Calculated properties

When AlBO3 (space group C2/c) is calculated with r2SCAN, under hydrostatic pressure, the bulk modulus K under hydrostatic loading is 263 GPa.
We ran r2SCAN, under hydrostatic pressure on CsNa7S20 (space group P21/c) and found that its bulk modulus K under hydrostatic loading is 17 GPa.